Simulation summary

## Ti₂Ni₃Si₄ in Cmce, no. 64
DFT (r2SCAN) results
mean Bader effective charge QB of Ti: 1.37 e
mean Bader effective charge QB of Ni: -0.84 e
mean Bader effective charge QB of Si: -0.05 e

## AgCuCdCl4 in Imma
hybrid DFT (HSE06) results
theoretical band gap: 2.1 eV

## MgSn₂O₃ in Pnma, no. 62
DFT (r2SCAN) results
second-order elastic constant C44: 67.8 GPa
second-order elastic constant C55: 37.6 GPa
second-order elastic constant C66: 45.4 GPa

## Sr₃SmRhO₆ in R3̄c, no. 167
DFT (r2SCAN) results
average Bader volume of Sr: 16.3 Å³
average Bader volume of Sm: 15.9 Å³
average Bader volume of Rh: 11.6 Å³
average Bader volume of O: 13.8 Å³

## Sr₄SbTe₂Br in I4/mmm, no. 139
r2SCAN+rVV10 results
mean Bader effective charge QB of Sr: 1.47 e
mean Bader effective charge QB of Sb: -1.99 e
mean Bader effective charge QB of Te: -1.50 e
mean Bader effective charge QB of Br: -0.89 e

## CeCr₆S₈ in R3̄, no. 148
DFT (r2SCAN) results
DOS-weighted average of E − EF over occupied S 3p states: -4.16 eV

## LaIrIn₄ in Cmcm, no. 63
DFT (r2SCAN) results
second-order elastic constant C11: 134 GPa
second-order elastic constant C12: 40.8 GPa
second-order elastic constant C13: 76.1 GPa
second-order elastic constant C22: 141 GPa
second-order elastic constant C23: 56.3 GPa
second-order elastic constant C33: 98.1 GPa

## CmAuAl4Ge2 in R-3m
DFT (r2SCAN) results
shortest Au–Al distance: 2.56 Å
shortest Al–Ge distance: 2.58 Å
dNN(Cm–Ge): 3.01 Å